SnO2 [P3_121]
functional: mBJ
theoretical band gap Eg: 3.58 eV
experimental value: SnO2 (phase not stated): band gap 3.5 eV (before swift heavy ion irradiation)

Ni2Ge [P6_3/mmc], under 1.5 GPa pressure
functional: TPSS
theoretical band gap Eg: 0.00 eV